Si0.5Ge0.5(100)-(2×1), with one F on each dimer atom, etch step (*Si)2SiF2 + HF(g) → (*Si)SiF3 + *SiH (HF breaking the Si-Si back bond; once the site has reacted with 1 F2), at the Si that starts bonded to F at 1.59, F at 1.59, Si at 2.33 and Si at 2.34 Å, whose 2.34 Å bond breaks, 1.22 nm² cell | HSE06-D3(BJ)//r²SCAN+rVV10 with a ωB97M-V cluster correction (remark: r2SCAN+rVV10 missed its lab check on barriers; one random arrangement of the alloy) | E_a (from the adsorbed state): 1.68 eV | transition-state energy relative to the separated reactants: 1.26 eV | reverse barrier: 2.55 eV
dried amorphous SiO2 surface exposing strained Si sites (free OH density 1.4 nm⁻²), reaction O-H* + Ge2H6 → O-GeH3* + GeH4, 1.45 nm² cell | rev-vdW-DF2//r²SCAN+rVV10 (remark: r2SCAN+rVV10 missed its lab check on barriers; one patch of a glass that a learned potential made; the slab has a lower form) | activation barrier relative to the adsorbed state: 2.01 eV | transition-state energy relative to the separated reactants: 1.54 eV
a-HfO2 with 6.7 F/nm², ligand transfer F* + HCOOH → HCOO* + HF, which hands HCOO to a top Hf atom (originally bonded to 5 F and 1 O), 1.19 nm² cell | r²SCAN+rVV10 (remark: this method missed its lab check on barriers; a lower path may exist; one patch of a glass that a learned potential made; the barrier may be largely the molecule's release from another site; the surface is metastable, as it has a lower form) | E_a from the adsorbed state: 1.13 eV | transition-state energy relative to the separated reactants: -0.36 eV | reverse activation barrier relative to the adsorbed products: 0.45 eV | max_(i<j) (E_j − E_i) along the reaction path, including desorption: 1.41 eV
otherwise chlorine-covered silicon (001)-(2×1) surface, reaction PH2C(CH3)3(g) → PHC(CH3)3* + H* (dissociative adsorption) at the two atoms of one dimer (bare Si and bare Si), 2.36 nm² cell | RPBE//r²SCAN+rVV10 (remark: r2SCAN+rVV10 missed its lab check on barriers) | E_a from the adsorbed state: 0.82 eV | transition-state energy relative to the separated reactants: -0.07 eV | reverse barrier: 1.00 eV
Ge(100)-(2×1), with one H on each dimer atom, reaction PCl3 → PCl2* + Cl*, 1.28 nm² cell | rev-vdW-DF2//r²SCAN+rVV10 (remark: r2SCAN+rVV10 missed its lab check on barriers; a lower path may exist; a structure isn't fully relaxed; other bonds change too; the saddle may be that of another motion) | activation barrier relative to the adsorbed state: 1.81 eV | transition-state energy relative to the separated reactants: 1.53 eV
amorphous TiO2 surface with an OH density of 4.1 nm⁻², reaction O-H* + Ru(cymene)(chd) → O-Ru(chd)(cymene·H)* (Ru(cymene)(chd) = (1,3-cyclohexadiene)(p-cymene)ruthenium), 1.46 nm² cell | HSE06-D3(BJ)//r²SCAN+rVV10 (remark: r2SCAN+rVV10 missed its lab check on barriers; a lower path may exist; one patch of a glass that a learned potential made) | activation barrier relative to the adsorbed state: 1.84 eV | transition-state energy relative to the separated reactants: 0.28 eV
beta-Si3N4 (0001) with 6.0 OH and 6.0 NH groups per nm², reaction O-H* + HfCpCl3 → O-Hf(C5H5)Cl2* + HCl (HfCpCl3 = trichloro(cyclopentadienyl)hafnium), 1.50 nm² cell | ωB97M-V//r²SCAN+rVV10 (remark: r2SCAN+rVV10 missed its lab check on barriers; includes a surface proton's move; the slab has a lower form) | activation barrier relative to the adsorbed state: 1.17 eV
Mo(110) (clean surface), reaction [C4H9O3P]H* + MoCl5 → [C4H9O3P]MoCl4* + HCl at a full inhibitor layer of butylphosphonic acid (bound by BuPO3H2 → PC4H10O3* + ½ H2; 5.9 per nm²), 1.54 nm² cell | rev-vdW-DF2//r²SCAN+rVV10 (remark: not checked against measurements; from a constrained structure, not a true saddle; the adsorbed precursor is ionized, so this holds only at about one per cell) | activation barrier relative to the adsorbed state: 5.14 eV
hydroxylated m-ZrO2(-111) slab carrying 4.5 bridging OH per nm², reaction C4H9O2* + H2 → C4H10O2 + H* at a full inhibitor layer of butanal (bound by butanal + H* → C4H9O*; 3.0 per nm²), 1.33 nm² cell | optB88-vdW//r²SCAN+rVV10 (remark: r2SCAN+rVV10 missed its lab check on layers' densities and losses; the reference surface relaxed to a lower form) | activation barrier relative to the adsorbed state: 1.38 eV | transition-state energy relative to the separated reactants: 1.24 eV | ΔE_r for forming the adsorbed products from the non-interacting reactants: 1.09 eV | reaction energy including product desorption, relative to the separated reactants: 2.79 eV | energy cost of desorbing the volatile by-product: 1.69 eV
amorphous Al2O3 surface with an OH density of 7.2 nm⁻², reaction Mo(cht)(CO)3 → Mo(cht)(CO)2* + CO (Mo(cht)(CO)3 = tricarbonyl(cycloheptatriene)molybdenum), 1.11 nm² cell | HSE06-D3(BJ)//r²SCAN+rVV10 (remark: r2SCAN+rVV10 missed its lab check on barriers; one patch of a glass that a learned potential made; the slab has a lower form) | activation barrier relative to the adsorbed state: 1.47 eV | transition-state energy relative to the separated reactants: 0.27 eV
bare WC(0001), ending in W, reaction aniline → NHPh* + H* (by N-H scission), 0.88 nm² cell | r²SCAN+rVV10 (remark: this method missed its lab check on barriers) | activation barrier relative to the adsorbed state: 0.98 eV | transition-state energy relative to the separated reactants: -2.33 eV
SiC (4H polytype, (000-1) face, H-covered), reaction SiH2Cl2(g) + H* → SiH2Cl* + HCl(g) (exchange with a surface group; the two bonds swap partners) at a surface C atom, 0.98 nm² cell | HSE06-D3(BJ)//r²SCAN+rVV10 (remark: not checked against measurements) | activation energy E_a measured from the adsorbed state: 2.42 eV | transition-state energy relative to the separated reactants: 2.00 eV | activation barrier for the reverse reaction, starting from the adsorbed products: 2.04 eV | effective activation barrier E_eff (maximum height of any state above any preceding state, desorption included): 2.42 eV